DFT results

When GaAl2Lu2N5 (space group R-3m) (uniaxial [1-100] strain of -2.4%) is calculated with r²SCAN, the c-axis length is 37.70 Å, the mass density is 8.656 g/cc, the average nearest-neighbor distance ⟨dNN⟩ is 2.099 Å, the distance from nitrogen to the closest atom in its first coordination shell is 2.050 Å, the first-shell N bond distance (max.) is 2.296 Å and the average strain perpendicular to the loading direction is 0.750 %.
When ordered In0.2Al0.8P0.6As0.4 (space group R3m) is calculated with r²SCAN, the effective mass of electrons is 0.34 m₀.
When NiTlF6 (space group R-3) is calculated with r²SCAN, the net spin moment is 0.12 μ_B/atom.
We ran PET-OMAD-S (machine-learned potential) on ordered Zn2SbI0.5Br0.5 (space group I-4) and found that its lowest Γ-point phonon frequency excluding acoustic modes (imaginary reported as negative) is 33.97 cm-1.